DFT results

ωB97M-V/SMD//B3LYP-D4 with 12 explicit outer waters predicts that the monoanion [Ba(C<sub>2</sub>O<sub>4</sub>)(OH)(H<sub>2</sub>O)<sub>6</sub>]⁻ in water solution (dodecahedral, singlet, ligand bound by 1 carboxyl O; ligand, in any protonation state: oxalate) has a total intrinsic atomic orbital charge on the outer waters of -0.26 e.
ωB97M-V/SMD//B3LYP-D4 with 12 explicit outer waters gives the [Bi(C<sub>4</sub>H<sub>3</sub>O<sub>6</sub>)(H<sub>2</sub>O)<sub>3</sub>] species in an aqueous medium (roughly octahedral, singlet, ligand bound by 1 alcohol O and 2 carboxyl O, protonated at alcohol O; ligand, in any protonation state: L-tartrate) a total intrinsic atomic orbital charge on the outer waters of 0.01 e.
ωB97M-V/SMD//B3LYP-D4 with 12 explicit outer waters gives the monoanion [MoO<sub>2</sub>(C<sub>6</sub>H<sub>4</sub>O<sub>2</sub>)(C<sub>6</sub>H<sub>5</sub>O<sub>2</sub>)(H<sub>2</sub>O)]⁻ in water solution (octahedral, singlet, ligand bound by 3 phenolic O, protonated at phenolic O; ligand, in any protonation state: catecholate) a total intrinsic atomic orbital charge on the outer waters of -0.17 e.
ωB97M-V/SMD//B3LYP-D4 with 12 explicit outer waters gives the monoanion [Au(CH<sub>2</sub>N<sub>5</sub>)<sub>2</sub>]⁻ in water solution (linear, singlet, ligand bound by 2 ring N; ligand, in any protonation state: 5-aminotetrazolate) a total intrinsic atomic orbital charge on the outer waters of -0.49 e.